Calculated properties

otherwise H-covered Si(001)-2×1, band of the bend of SiH bonded to Ge and two Si (2 modes per cell) at the reacting site after the step SiH4(g) → SiH3* + H* (at the two atoms of one dimer (bare Si and bare Ge)), 2.4 nm² cell | r2SCAN+rVV10 (remark: the product may have lower forms) | harmonic freq. (intensity-weighted avg.): 622 cm⁻¹ | ω_harm (D in place of H): 461 cm⁻¹
quartz (silicon(IV) oxide) (space group P3221), substitutional Al impurity at the Si site paired with a substitutional C impurity at the Si site (Al_Si–C_Si), charge -1, C1 symmetry, local vibrational mode: the 2nd highest of 5, in a phonon gap | RPBE at r2SCAN's lattice (remark: its lab check passed, but had no case like this) | harmonic vibrational frequency: 933 cm⁻¹